Simulation summary

Pca2_1 ZrO₂ (001) slab in vacuum (6 cation layers), 1×2 slab, polar c axis, OH⁻ and H⁺ adsorbed on the positive and negative faces respectively (2 each), 2 Sm-for-Zr substitution and 1 O vacancy, counts per 53 Å² cell, dopants mid-slab
functional: r2SCAN on r2SCAN+rVV10 geometries
remark: not checked against measurements; the doped film is only metastable; includes a rearrangement of a face
solution energy (taking up bixbyite Sm2O3 and giving off monoclinic ZrO2): -0.065 eV per Sm